crystal	symmetry	case	method	remark	result
β-silicon nitride	No. 176	(B_Si–Si_N) defect complex, charge +1, spin 1/2, on the N site with 3 Si at a mean 1.73 Å, about C1 symmetry, nucleus: B with 3 N at 1.51 to 1.55 Å and 1 Si at 2.17 Å, part of the defect, 2.17 Å from the atom with the most spin	hybrid DFT (HSE06)	in a test radical the isotropic part was over 25% off the all-electron value	a_iso(¹¹B) -3.46 MHz; axial part b of the boron-11 hyperfine tensor (where A∥ = a + 2b) 10.5 MHz
[Hf(C4H3O6)(H2O)5]⁺ cation in water	-	dodecahedral, singlet, ligand bound by 1 alcohol O and 2 carboxyl O, protonated at alcohol O; ligand, in any protonation state: L-tartrate	ωB97M-V/SMD//B3LYP-D4 with no outer waters	-	Wiberg bond index between Hf and the ligand alcohol O 0.79; min. WBI, Hf–O(ligand carboxyl) 0.48; maximum bond order (Wiberg) between Hf and a coordinated carboxyl O 0.50; lowest Hf–O(H2O) WBI 0.32; Hf–H₂O Wiberg bond order (highest value) 0.37
single interstitial Ge atom in a-Ta2O5	-	most stable site in each amorphous cell, cell-averaged	DD-PBE0 on r²SCAN geometries	not checked against measurements; a learned potential made the glass	(0/2+) CTL above the VBM 4.32 eV
β-gallium oxide	No. 12	point defect Cd_Ga, Ga sublattice position coordinated by 6 O atoms, mean separation 2.00 Å, total spin magnetization 2 μB (charge state +1), 1 μB (charge state 0)	DFT (r2SCAN)	-	offset ΔQ of the potential energy curve minima for charge states +1 and 0 1.24 amu^½ Å; largest atomic displacement between the +1 and 0 charge states 0.09 Å
cobalt thermal ALD on the Co(0001) surface by alternating Co(CO)3(NO) and H2O2 pulses	-	doses: 10 Pa for 2 s then 100 Pa for 10 s, with 5 s purges	a mean-field microkinetic model on rev-vdW-DF2 (worse than guessing on published processes)	this model missed its lab check; may miss an oxide, with no Hubbard U; the model has no sink for the precursor's carbon, so any that stays limits growth; no growth of Co, with solid CoN (which is unstable to its elements at 300 °C, and so stands for an impure film) favoured; that may be false, as this functional puts deposition too far uphill	net Co gain per ALD cycle at a substrate temperature of 100 °C 0.00 atoms/nm²; net Co gain per ALD cycle at a substrate temperature of 200 °C 0.14 atoms/nm²
amorphous InGaZnO_x (In/Ga/Zn molar ratio 2/3/1)	-	Ga atom (bonded to 5 O; 3.12 Å from the defect) at interstitial H (charge -1; as H on metal; nearest metals In at 1.9 Å, In at 1.9 Å, In at 2.8 Å, Ga at 3.0 Å and Ga at 3.1 Å)	LAK on r²SCAN geometries	such values missed their lab check; a learned potential made the glass; usually not the lowest form at this charge; includes a lasting rearrangement of the glass	C_Q (e²qQ/h) of ⁷¹Ga 11.6 MHz
Al4Sb3As	P-43m	Ir on Al's site, an ordered alloy	r²SCAN+rVV10	the spin is unsure	no. of unpaired e⁻ (charge +2) 0.0
amorphous InGaZnO_x (In/Ga/Zn molar ratio 3/2/1)	-	O atom (bonded to 1 In, 1 Ga and 2 Zn at 1.86 to 2.44 Å), defect-free quenched configuration #7	HSE06 on r²SCAN geometries	such values missed their lab check; a learned potential made the glass	¹⁷O quadrupolar coupling constant C_Q -1.71 MHz